Calculated properties

## pristine am-Al$_2$O$_3$ surface, surface Al atom (bonded to 4 O, and to Cl of the adsorbate; 1.0 Å below the adsorbate-free surface's top heavy atom) beside reacted SiCl4 (split into Cl2Si (on O) and 2 × Cl (on Al)), coverage 0.90 per nm²
r²SCAN ΔSCF on r²SCAN+rVV10 geometries results
remark: its lab check passed, but had no case like this; one small patch, and a learned potential made the glass; its calibration, in a metal, may not carry over; other products may be lower
Al 2p3/2 core ionization energy (relative to the vacuum level of the surface with no adsorbate, calibrated using one experimental peak): 80.76 eV